DFT results

[PBEsol] OsSb3 [Im-3]: K0 = 102 GPa
[r2SCAN] Mg6O8Ti [Fm-3m]: K0 = 148 GPa
[r2SCAN+rVV10] Tl2Pt3Sb2O12 [C2/m]: K0 = 50 GPa
[r2SCAN] NiP4Si3 [Pmn21]: K0 = 116 GPa
[r2SCAN] GeSi4Sr [P-3m1]: K0 = 72 GPa
[r2SCAN] AlFe4Si3 [Im-3m]: K0 = 262 GPa
[r2SCAN] Nb17O16Tc8V6 [I4/mmm]: K0 = 261 GPa
[r2SCAN] BSc2SeSi [P-6m2]: K0 = 122 GPa